LDA run on Al₂C₂NbZr₃ (P3m1, #156), (0001) biaxial strain, ε_∥ = +2%, ε_⊥ = 0 finished: computed band gap = 0.00 eV
r²SCAN run on Pd2CuSn (P4/mmm) finished: a-axis length = 4.011 Å, c = 3.816 Å, theoretical density = 10.69 g/cm3, ⟨d_NN⟩ = 2.768 Å, shortest Pd–neighbor distance in the first coordination shell = 2.768 Å, longest center-to-vertex distance in the Pd coordination polyhedron = 2.836 Å; vs lab value: Pd2CuSn (cabriite): density 10.7 g/cm³
SevenNet-l3i5 (machine-learned potential) run on Mg2Y3Al (P-3m1) finished: formation energy from the elements = -0.24 eV/atom
revTPSS run on CaAu5Pb2 (Immm) (remark: doubtful: it includes the strain energy of another functional's geometry) finished: formation energy from the elements = -0.17 eV/atom
HSE06 run on W (Fd-3m), +0.75% biaxial strain in the (001) plane finished: N(E) within ~0.2 eV of E_F = 0.853 states/eV per atom
HSE06+D3(BJ) run on NiS2 (P63mc) finished: N(E) within ~0.2 eV of E_F = 0.213 states/eV per atom
CAM-B3LYP run on In7Te10 (R32), at 6 GPa finished: computed band gap = 4.10 eV
MACE-MPA-0 (machine-learned potential) run on BMnZn (Cmmm, #65) finished: formation energy from the elements = -0.23 eV/atom